Computed values

- Ni3Co7 (C2/m): PET-OMat-S (machine-learned potential) lowest optical-branch frequency at the BZ center (negative for an imaginary mode) 124.7 cm^-1
- AgCd2AlSe4 (I-42m): PET-MAD-S 1.6+D3(BJ) (machine-learned potential) lowest optical-branch frequency at the BZ center (negative for an imaginary mode) 32.96 cm^-1
- Cd2Zn3STe4 (R3m): PBEsol lowest optical-branch frequency at the BZ center (negative for an imaginary mode) 23.53 cm^-1
- SrGe2Sb2 (R-3m): MACE-MPA-0 (machine-learned potential) lowest optical-branch frequency at the BZ center (negative for an imaginary mode) 27.56 cm^-1
- Ca2LaAg2Ga7 (R-3m): SevenNet-0 (machine-learned potential) lowest optical-branch frequency at the BZ center (negative for an imaginary mode) 47.02 cm^-1
- BaPbHgO2Br2 (Cm): MACE-MPA-0+D3(BJ) (machine-learned potential) lowest optical-branch frequency at the BZ center (negative for an imaginary mode) 47.32 cm^-1
- TiTaRu2Ga4 (P4mm): PET-OMat-S (machine-learned potential) lowest optical-branch frequency at the BZ center (negative for an imaginary mode) 51.98 cm^-1
- NaSrCoH6 (F-43m): PBEsol lowest optical-branch frequency at the BZ center (negative for an imaginary mode) 155.7 cm^-1
- Cu6GaSb (Pmm2): PBEsol lowest optical-branch frequency at the BZ center (negative for an imaginary mode) 85.35 cm^-1
- TaNbAs2 (Imm2): PET-OMat-S (machine-learned potential) lowest optical-branch frequency at the BZ center (negative for an imaginary mode) 130.9 cm^-1
- Ni2Ag2Sn3 (Amm2): PET-OMat-S (machine-learned potential) lowest optical-branch frequency at the BZ center (negative for an imaginary mode) 33.61 cm^-1
- Ir3Ru4 (Imm2): SevenNet-0 (machine-learned potential) lowest optical-branch frequency at the BZ center (negative for an imaginary mode) -73.84 cm^-1